* trigonal rubidium lithium chromium iodide Rb2LiCrI6(10-10) (P-3m1), 13.6-Å-thick slab: PBEsol conduction band minimum below the vacuum level 3.99 eV
* monoclinic Cd3 O2 S1(010) (Cc), 11.3-Å-thick slab: r²SCAN+rVV10 conduction band minimum below the vacuum level 5.21 eV
* monoclinic P2 Pd1 S6 (C2), two-dimensional crystal, layer count 1: r²SCAN+D3(BJ) conduction band minimum below the vacuum level 5.50 eV
* Cd5SeTe4 (I-4m2), (100) surface, 4.5 Å film: r2SCAN conduction band minimum below the vacuum level 3.51 eV
* rhombohedral rubidium niobium chloride RbNbCl6(11-20) (R-3m), 9.6-Å-thick slab: r2SCAN conduction band minimum below the vacuum level 5.21 eV
* orthorhombic Ag1 N2 Na1 O4(100) (Fdd2), 9.6-Å-thick slab: mTASK conduction band minimum below the vacuum level 2.34 eV
* rhombohedral potassium scandium selenide KScSe2(11-20) (R3m), 9.8-Å-thick slab: mBEEF conduction band minimum below the vacuum level 2.77 eV
* rhombohedral hafnium platinum sulfide HfPt2S6 (R-3), two-dimensional crystal, number of layers: 3: HSE06+D3 conduction band minimum below the vacuum level 4.43 eV
* As1 S2, two-dimensional crystal: HISS conduction band minimum below the vacuum level 3.40 eV
* tetragonal Ge (germanium) (P43212), (100) slab, d_slab = 14.8 Å, hydrogen termination: WC conduction band minimum below the vacuum level 3.92 eV
* BaAgSbSe3 (P21/m), (110) surface, 11.3 Å film: r2SCAN conduction band minimum below the vacuum level 3.07 eV
* hexagonal AmCl3 (americium(III) chloride) (P63/m), (10-10) slab, 12.7-Å-thick slab: r2SCAN conduction band minimum below the vacuum level 6.44 eV
* GaAl4P4As (Imm2), (100) surface, 7.8 Å film: LDA conduction band minimum below the vacuum level 4.47 eV
* monoclinic sodium aluminum selenide NaAlSe2(001) (C2/m), 5.6-Å-thick slab: TM conduction band minimum below the vacuum level 3.63 eV
* Zn2SiF8 (C2/m), (001) surface, 8.5 Å film: r²SCAN+D3(BJ) conduction band minimum below the vacuum level 3.26 eV
* TiS2I2 (C2/m), sheet, 2 layers: rVV10 conduction band minimum below the vacuum level 5.21 eV
* chalcopyrite In0.5Ga0.5As(110), 12.5-Å-thick slab: PBEsol conduction band minimum below the vacuum level 4.15 eV
* tetragonal As2 In5 P1 Sb2(100) (I-4m2), 6.6-Å-thick slab: r2SCAN conduction band minimum below the vacuum level 4.41 eV
* monoclinic indium bismuth selenide In3BiSe(010) (P21/m), 8.9-Å-thick slab: LDA conduction band minimum below the vacuum level 4.35 eV
* argutite (germanium dioxide), (100) slab, 6.6-Å-thick slab: PBEsol conduction band minimum below the vacuum level 6.07 eV
* rhombohedral Hg3 Mg1 Se1 Te3(11-20) (R3m), 11.3-Å-thick slab: MS-PBEl conduction band minimum below the vacuum level 4.37 eV
* tetragonal Br2 Cl4 Rb2 V1(100) (I4/mmm), 10.6-Å-thick slab: HISS conduction band minimum below the vacuum level 5.39 eV
* LaAl3O6 (C2/c), (001) surface, 8.2 Å film: HISS conduction band minimum below the vacuum level 2.02 eV
* MgB2C2 (Pnnm), (001) surface, 8.3 Å film: PBEsol+D3(BJ) conduction band minimum below the vacuum level 3.68 eV